Computed values

Within PET-OMat-S (machine-learned potential), BiIn2Se (Fd-3m) is found to have a vt (polycrystal) of 1.072 km s⁻¹ and an elastic Debye temperature θD of 117.9 K.